{"formula": "Y₁₂Ni₆Sb", "sg": "Im3̄, no. 204", "xc": "r2SCAN", "nearest neighbours (Ni–Ni) [Å]": 2.37, "nearest neighbours (Y–Ni) [Å]": 2.64, "nearest neighbours (Y–Sb) [Å]": 3.51}
{"formula": "CdTeBr₆", "sg": "C2/m, no. 12", "xc": "r2SCAN with spin–orbit coupling", "valence spin splitting [meV]": 0.00, "valence spin splitting coefficient α [eV Å]": 0.00, "conduction spin splitting [meV]": 0.00, "conduction spin splitting coefficient α [eV Å]": 0.00}
{"formula": "Nb4Pt5Ge5", "sg": "I-4", "xc": "HSE06", "computed band gap [eV]": 1.40}
{"formula": "Y₁₀Si₃Se₇", "sg": "C2/m, no. 12", "xc": "r2SCAN", "elastic constant (C44) [GPa]": 67.2, "elastic constant (C55) [GPa]": 64.5, "elastic constant (C66) [GPa]": 51.7, "elastic constant (C15) [GPa]": -17.2, "elastic constant (C25) [GPa]": 20.9, "elastic constant (C35) [GPa]": 3.9}
{"formula": "ZnCo(HPO₃)₂·5H₂O", "sg": "P1̄, no. 2", "xc": "HSE06", "computed band gap [eV]": 5.05}
{"formula": "MnAl₂Te₄", "sg": "P4̄2m, no. 111", "xc": "r2SCAN+rVV10", "electrons per atom (filled shells, Mn 3d)": 5.4, "band centre from the valence band top (filled shells, Mn 3d) [eV]": -3.23, "electrons per atom (filled shells, Al 3p)": 1.8, "electrons per atom (filled shells, Te 5s)": 1.7, "band centre from the valence band top (filled shells, Te 5s) [eV]": -11.12, "electrons per atom (filled shells, Te 5p)": 4.5}
{"formula": "Y₄Pd₂In₅", "sg": "P2/m, no. 10", "xc": "r2SCAN", "mean Bader basin volume (Y) [Å³]": 16.8, "mean Bader basin volume (Pd) [Å³]": 24.7, "mean Bader basin volume (In) [Å³]": 30.3}
{"formula": "ZnNiSi2O6", "sg": "C2/c", "xc": "r2SCAN+U", "volume [Å³ per atom]": 10.8}